DFT results

[DFT (r2SCAN)] hexagonal IrNi5 in P-62m, neutral V_Ir defect, 36-site supercell: average outward displacement of the defect's nearest neighbors = -0.047 Å, maximum host-atom displacement = 0.047 Å
[r2SCAN+D3(BJ)] triclinic HfS2SeSnTe in P1: avg. distance from Sn to its 6 NNs = 2.721 Å
[DFT (r2SCAN)] tetragonal AgMg5Rh in P4/mmm, Ru_Rh defect, on 1 of 4 sublattice sites: energy of substitution = 1.42 eV
[BEEF-vdW] gamma2-Al8Mn5 in R3m, vanadium replacing aluminum (next to 9 Al and 3 Mn), on 1 of 16 sublattice sites (remark: doubtful): N(E) within ~0.4 eV of E_F = 0.776 states/eV per atom, DOS spin polarization near E_F = 9.80 %, total spin moment per cell = 21.67 μB, largest local spin magnetic moment μ_spin = 2.629 μB